| formula | system | theory | remark | enthalpy at 298 K relative to the separated reactants [kJ/mol] |
|---|---|---|---|---|
| encounter complex in the gas-phase protolytic reaction of Ta(NH2)2Cl3 with NH3 yielding Ta(NH2)3Cl2 and HCl | spin singlet | PBE0-D3(BJ)//ωB97X-D3(BJ) | not checked against measurements | -97.4 |